DFT results

* HgHfO3 (R-3c): r²SCANh ΔH_f -2.38 eV atom⁻¹
* (3 1 0)-oriented bcc cesium surface: r²SCAN+rVV10 surface formation energy 0.10 J m-2